DFT results

| Formula | measured | Method | Remark | Result |
|---|---|---|---|---|
| interface of Ge with Si on Si0.40625Ge0.59375(001) | the interface of Si with Ge: conduction band offset = 0.15 eV (Si's edge is the higher, 298 K, n-n heterojunction, Ge grown on cleaved Si, current-voltage), valence band offset = 0.83 eV (in size, film, Ge pseudomorphically strained on Si, X-ray photoelectron spectroscopy) | HSE06 + SOC | - | electron barrier from the first layer into the second -0.695 eV; hole barrier from the first layer into the second 0.736 eV; calculated first layer's gap 0.691 eV; calculated second layer's gap 0.732 eV |
| R-3m KLaO2(0001) on top of P-3m1 Ge2As2Te5(0001) | - | r2SCAN+rVV10 with HSE06 band edges | - | valence offset (film less substrate) -0.295 eV; conduction offset (film less substrate) 4.38 eV |
| film of Pnma MoO3(100) on I-42d CaGeN2(001), lattice match 2 | - | r2SCAN+rVV10 | - | work of separation 0.742 J/m²; shortest distance across 2.38 Å; interface dipole 1.95 eV |
| film of P4/mmm Sr2Nb5O9(001) on Pnnm FeAs2(101) | - | r2SCAN+rVV10 | this method failed a lab check: work of separation | work of separation 1.47 J/m² |